Computed values

Formula; Case; Method; Remark; Zn 2p3/2 core-level binding energy (CLBE, from the surface's pre-adsorption vacuum level, aligned to one measured peak) [eV]
hydroxyl-covered wurtzite-type ZnO(0001) bearing 5.6 bridge-bonded OH groups per square nanometer; "surface Zn atom (bonded to 4 O; 1.3 Å below the adsorbate-free surface's top heavy atom; one of 2 alike) beside intact adsorbed NH3, coverage 0.92 per nm²"; PBEsol ΔSCF on r²SCAN+rVV10 geometries; "the slab has an unscreened polarization field; the slab's own field lowers the top's lines by roughly 0.2 eV against the substrate's; its calibration, in a metal, may not carry over; a bond of the surface opens"; 1024.44
SiO2 (amorphous, 4.1 surface OH per nm²); Zn atom (bonded to 3 O of the surface) of the adsorbed product of the step O-H* + O-ZnMe* → (O)2Zn* + CH4 (earlier: ZnMe2 binds at O-H and loses Me as CH4), coverage 0.69 per nm²; r²SCAN ΔSCF on r²SCAN+rVV10 geometries; "its lab check passed, but had no case like this; one small patch, and a learned potential made the glass; the surface is metastable, as it has a lower form; its calibration, in a metal, may not carry over; the product may have lower forms"; 1028.90